We ran r²SCAN+rVV10 on OH on unpassivated ZrN(100) (coverage 0.73 per nm², intact) (remark: the program warned about an electronic state) and found that its d_min(O_ads-Zr_surf) is 1.99 angstrom and its largest change in O–H bond distance upon adsorption is -0.018 angstrom.

When an O atom (bonded to 1 In and 2 Ga at 1.82 to 2.14 Å) in amorphous In-Ga-O with In:Ga = 3:1 (defect-free, quenched sample 7) is calculated with r²SCAN (remark: such values missed their lab check; a learned potential made the glass), the nuclear quadrupole coupling constant C_Q of ¹⁷O is 4.79 MHz and the EFG asymmetry parameter η is 0.68.

When sphalerite-structure ZnO:(Li,Ga) with 16.7 at.% Li and 16.7 at.% Ga relative to all cations (stress-free, one quasi-random Zn32Li8Ga8O48 cell) is calculated with HSE06 on r²SCAN+rVV10 geometries (remark: not checked against measurements), the energy relative to the wurtzite phase is 1.5 meV per formula unit.

When Mo_i diffusion in orthorhombic Si2N2O (Cmc21, #36) (path: the lowest for long-range travel along one line, charge +2) is calculated with PBEsol (remark: a rival form or path lies close; the supercell may bias an open shell's anisotropy; not checked against measurements), the ∂Em/∂ε_biax in the (001) plane, tensile strain positive is -4 meV/% and the dE_m/dε (uniaxial stress ∥ [100], tensile ε > 0) is -4 meV/%.

We ran r²SCAN+rVV10//rev-vdW-DF2 on SiClN(CH3)2* dissociation into N(CH3)2* + SiCl* on the silicon-terminated (210) surface of HfSi (b < c < a setting) (remark: the same calculation in rev-vdW-DF2 missed its lab check) and found that its energy barrier for the surface reaction from the adsorbed initial state is 1.13 eV.

We ran HSE06 on r²SCAN geometries on an O atom (bonded to 3 Ga; to 2 Ga without the defect; 3.94 Å from the defect) at interstitial H (charge +1; as a hydroxyl; nearest metals Ga at 2.3 Å, Ga at 2.5 Å, Ga at 2.6 Å, Ga at 3.0 Å and Ga at 3.2 Å) in amorphous In-Ga-O with In:Ga = 1:5 (remark: such values missed their lab check; a learned potential made the glass) and found that its nuclear quadrupole coupling constant C_Q of ¹⁷O is 5.74 MHz.

When a vacuum-separated Hf0.5Zr0.5O2 (111) slab containing 6 cation planes and constructed from the non-centrosymmetric orthorhombic structure (space group Pca2_1) (polar axis c, Hf and Zr in alternate planes, with 1 × (OH⁻ added on the positive face and H⁺ added on the negative face), doped with 2 N for O and 1 O vacancy per 45 Å² cell, dopants in the outermost cation layer at the polarization's negative face) is calculated with one-shot HSE06 on r²SCAN+rVV10 orbitals and geometries (remark: not checked against measurements; includes a lasting rearrangement of the host), the N dopant formation energy with NH3 as the source and H2O as the sink is 2.207 eV per N.

We ran RPBE on Mn in place of Si at the coincident-lattice interface between the Si-terminated (111) face of NiSi2 and the Ti-terminated (111) face of TiN (one solute atom per 0.88 nm², matched at 7:12 surface cells, rotated by 10.9°, TiN strained by -2.8% and -2.8%) (remark: not checked against measurements; an idealized interface, with no sites tried inside the TiN; the solute relaxes over 1 Å off that site) and found that its segregation energy at the most stable site, relative to a substitutional site in bulk NiSi2 (negative = favorable segregation) is -0.11 eV.